compound & space group & functional & rigidity modulus [GPa] & Young's modulus E [GPa] \\
\hline
orthorhombic Y2CuGaGe2 & Pmm2 & r2SCAN & 64 & 157 \\
CsAgZrTe3 & Cmcm & r2SCAN+rVV10 & 18 & 45 \\
rhombohedral CdSnF6 & R-3 & r2SCAN & 16 & 37 \\
orthorhombic LuMoC2 & Pnma & r2SCAN & 120 & 303 \\
Zr2Pd3Cd & P4/mmm & r2SCAN & 29 & 82 \\
Zr3Tc2Zn & P4/mmm & r2SCAN & 60 & 158 \\
orthorhombic V2F7 & Pbcn & r2SCAN & 23 & 53 \\
orthorhombic Y7In3N2 & Cmmm & PBEsol & 51 & 127 \\